Calculated properties

DFT (r2SCAN) run on Pt3In2 [P63/mmc, #194], point defect Ga_Pt, 1 of 24 replaced finished: electronic DOS in a window of about ±0.4 eV centered on the Fermi energy = 0.250 states/eV per atom